First-principles data

Crystal	Space group	System	Method	Remark	Result
Ta3WN4	P-6m2	Ta_W^0, 32 atoms per supercell, pure elements as reference	PBEsol	-	energy of formation -2.56 eV
Sc3Ga5BAl3N12	P31m	-	HSE06	-	computed band gap E_g 3.55 eV
MoReS2Se2	Cm	two-dimensional crystal, 2 layers thick	PBE+D3(BJ)	-	average nearest-neighbor distance 2.427 angstrom; geometric thickness (center to center of the outermost atoms) 9.611 angstrom; average spacing between adjacent layers 6.182 angstrom
marcasite iron ditelluride(001) surface	-	3.9-Å-thick slab	PBEsol	doubtful	work function φ 4.55 eV